Q: What does transition-state theory on ωB97M-V//r²SCAN+rVV10 give for H2 adsorbed on amorphous TiO2 with 4.1 OH per nm², carrying the product of O-H* + MoF6 → O-MoF5* + HF (with that O pulled off the surface in the product's settled form) (cell footprint 1.46 nm², gas pressure set to 10 Pa) (remark: not checked against measurements; one patch of a glass that a learned potential made; the precursor's own reaction is doubtful; the reference surface relaxed to a lower form)?
A: The log10 of the equilibrium site occupancy (fraction of sites) by the intact molecule at 250 °C, neglecting reactions is -6.9.

Q: What does r²SCAN+rVV10 on rev-vdW-DF2 geometries give for an ordered monolayer of the carboxylic acid C3H6O2 (R-COOH → RCOO* + ½ H2, R = ethyl) on bare W(110) surface (molecular coverage 4.72 nm⁻², 1 per periodic cell) (remark: this kind of calculation missed its lab check; such changes were mostly too negative)?
A: The ΔΦ is -2.30 eV.

Q: What does HSE06 (relaxed in HSE06) give for F on O's site in amorphous InGaZnO4 (at an O site originally bonded to Ga at 1.83 Å, Zn at 1.93 Å, Zn at 1.96 Å, Fermi level at the conduction band minimum, against ½F2 and ½O2) (remark: a learned potential made the glass; not checked against measurements; one site in one model)?
A: The formation energy of the defect in the +1 charge state is -0.82 eV.

Q: What does HSE06 ΔSCF on r²SCAN geometries give for a Ga atom (neighbours O at 1.83, 1.86 and 1.88 Å; H at 1.57 Å; nearest metal Zn at 2.96 Å; 1.57 Å from the defect) at an O vacancy holding two H (charge +2; as one H on metal and a hydroxyl; the missing O was bonded to 2 Ga and 2 Zn; nearest metals Ga at 1.8 Å, Zn at 2.2 Å, Ga at 2.3 Å, Zn at 2.5 Å and Ga at 3.2 Å) in a-GaZnO (Ga:Zn = 5:1) (remark: not checked against measurements; a learned potential made the glass; without the cell's charged background, about 0.2 eV higher per unit of positive charge)?
A: The E$_B$(Ga 2p) − ⟨E$_B$(Ga 2p, defect-free film)⟩ is 0.05 eV.

Q: What does r²SCAN+rVV10 with HSE06 band edges give for an interstitial potassium atom (K$_{\mathrm{i}}$) in indium(III) arsenide (InAs) (remark: a lower state may be missing; this method missed its lab check)?
A: The q$_{max}$ (stable charge states) is 1 e and the minimum stable charge q$_{min}$ is 0.00 e.

Task: estimate the DFT-r2SCAN result for a copper dopant on an yttrium site (Cu$_{\mathrm{Y}}$) in cubic yttrium(III) oxide (space group #206) (most stable configuration of each charge state) (remark: not checked against measurements).
Answer: Ω$_{rel}$ at q = 0 -12.2 Å^3

Q: What does transition-state theory on RPBE//r²SCAN+rVV10 give for the etch step (*N)3SiF + CHF3(g) → (*N)2SiF2 + *N(CHF2) (CHF3 breaking the Si-N back bond) on amorphous Si3N4 with 4.3 F and 4.3 NH per nm² (at the Si that starts bonded to F at 1.58, N at 1.73, N at 1.77 and N at 1.80 Å, whose 1.73 Å bond breaks, 1.16 nm² cell) (remark: r2SCAN+rVV10 missed its lab check on barriers; a lower path may exist; its edge-sharing tetrahedra may be unusually reactive; one patch of a glass that a learned potential made; one site of one small amorphous model; the surface is metastable, as it has a lower form)?
A: The log10 of the elementary-step rate per free surface site in s⁻¹ from the gas at p = 1 Torr and T = 25 °C is -56.4, the log10 of the elementary-step rate per free surface site in s⁻¹ from the gas at p = 1 Torr and T = 250 °C is -31.3 and the log10 of the elementary-step rate per free surface site in s⁻¹ from the gas at p = 1 Torr and T = 600 °C is -17.7.

Q: What does HSE06 (partly with r²SCAN force constants) + T-matrix and Boltzmann transport give for a lead dopant on a germanium site (Pb$_{\mathrm{Ge}}$) in zinc-blende GeSi (BTE-RTA at 300 K, ordered configuration, neutral defect density 1 × 10^20 cm^-3) (remark: the same calculation in r2SCAN missed its lab check; the real, disordered material conducts heat much less well)?
A: The phonon frequency at 50% thermal conductivity accumulation is 1.9 THz and the phonon MFP at 50% thermal conductivity accumulation is 140 nm.

Q: What does DFT-PBEsol give for the band of the Si-Cl stretch of Cl bonded to Si (one mode per cell) at the reacting site before the step H(g) + Cl* → HCl(g) (at a surface Si atom) on Cl-covered Si(001)-2×1 (2.4 nm² cell)?
A: The d$_{avg}$ of the bonds involved in the stretching mode is 2.062 angstrom.

Task: estimate the rev-vdW-DF2 result for Mo(NH)(OH)Cl2 adsorbed on Mo/N-terminated β-Mo2N(001) (remark: this method missed its lab check; the program warned about an electronic state).
Answer: formation energy referenced to solid Mo and gas-phase HCl, NH$_3$, H$_2$O and H$_2$ -5.14 eV

Q: What does ωB97M-V//r²SCAN+rVV10 give for the ligand transfer F* + SiCl2(CH3)2 → Cl* + SiFCl(CH3)2, which hands Cl to a top In atom (originally bonded to 6 F) on InF$_3$(01-12) surface (A = 1.17 nm² per surface cell) (remark: r2SCAN+rVV10 missed its lab check on barriers)?
A: The E$_a$ from the adsorbed state is 0.24 eV, the E$_{TS}$ − E$_{separated}$ reactants is -0.26 eV, the E$_{TS}$ − E$_{products}$(ads) is 0.97 eV and the overall energy barrier, desorption included (largest energy rise from any state to any later state) is 0.45 eV.

Task: estimate the DFT-r2SCAN result for Cl-doped amorphous In-Ga-O (one Cl_O, In:Ga = 1:5) (on a threefold O site with Ga neighbors at 1.83, 1.95 and 1.95 Å in the pristine host, Fermi energy at the conduction band edge, with respect to ½Cl$_2$ and ½O$_2$) (remark: a learned potential made the glass; not checked against measurements; one site in one model; in a larger cell the conduction band may take its electrons).
Answer: formation energy of the defect in the -1 charge state 3.38 eV